Computed values

Q: What does MACE-MPA-0 (machine-learned potential) give for CdMg2HgSTe3 (Pmm2)?
A: The polycrystalline shear modulus in the Voigt-Reuss-Hill approximation is 13.94 GPa, the Hill-averaged Young's modulus is 37.09 GPa, the maximum phonon frequency at Γ (simulation cell) is 306.6 cm^-1, the mixing energy relative to CdHg3STe3 and CdMg3STe3 in the Pmm2 structure is 17.29 meV/atom, the Poisson's ratio ν_H in the Hill approximation is 0.331 and the longitudinal wave speed c_L in a polycrystal is 3.366 km s⁻¹.

Q: What does SevenNet-0 (machine-learned potential) give for Ag2NbO6Ta (#5)?
A: The polycrystalline shear modulus in the Voigt-Reuss-Hill approximation is 15.71 GPa, the Hill-averaged Young's modulus is 43.15 GPa, the maximum phonon frequency at Γ (simulation cell) is 739.8 cm^-1, the Poisson's ratio ν_H in the Hill approximation is 0.374, the longitudinal wave speed c_L in a polycrystal is 3.664 km s⁻¹ and the polycrystalline shear wave velocity is 1.646 km s⁻¹.

Task: estimate the PET-OMat-S (machine-learned potential) result for Sn3SiC4 (P-43m).
Answer: polycrystalline shear modulus in the Voigt-Reuss-Hill approximation 100.4 GPa, Hill-averaged Young's modulus 243.8 GPa, single-crystal elastic constant C11 235.5 GPa, single-crystal elastic constant C12 95.72 GPa, single-crystal elastic constant C44 127.9 GPa and maximum phonon frequency at Γ (simulation cell) 660.7 cm^-1

Task: estimate the PET-MAD-S 1.6+D3(BJ) (machine-learned potential) result for In6S3Se2Te (#8).
Answer: polycrystalline shear modulus in the Voigt-Reuss-Hill approximation 15.24 GPa, Hill-averaged Young's modulus 38.96 GPa, maximum phonon frequency at Γ (simulation cell) 283.4 cm^-1, mixing energy relative to In2SeS and In2TeS in the R3m structure -0.567 meV/atom and Poisson's ratio ν_H in the Hill approximation 0.279